With PBEsol ΔSCF on r2SCAN+rVV10 geometries, we obtain for Si(111) with OH chemisorbed on all top-layer Si atoms, one per atom (remark: an idealized termination) a BE(Si 2p3/2) relative to E_vac for interior atoms ~5 Å beneath the surface (single-line experimental calibration) of 103.75 eV.